Calculated properties

Crystal	Symmetry	Case	Method	Remark	Substitution energy [eV]
Cu3Au-type VPt3	-	manganese substitutional on platinum, 1-in-24 replacement	GGA-PBEsol	doubtful	-0.13
β-WSi2	-	aluminum substitutional on silicon, 1-in-18 replacement	N12	-	-0.07
Ca3HfPd4	P4/mmm	titanium substitutional on hafnium, 1-in-4 replacement	LDA	doubtful: it includes the strain energy of another functional's geometry	0.55
fcc Fe	Fm-3m	Au substituting for Fe, 1 in 27	BEEF-vdW	-	0.44
LiIrSn4	Fmmm	copper substitutional on lithium, 1-in-4 replacement	r²SCAN+SOC	doubtful: it includes the strain energy of another functional's geometry	1.33
Mn2Al	I4/mmm	magnesium substitutional on manganese, 1-in-18 replacement	MACE-MPA-0 (machine-learned potential)	-	1.65
TaRh2Zn	I4/mmm	Hg substituting for Zn, 1 in 8	PET-OMAD-S (machine-learned potential)	-	1.08
Y2Ru2O7	Fd-3m	Sn substituting for Y, 1 in 8	BEEF-vdW	doubtful: it includes the strain energy of another functional's geometry	4.81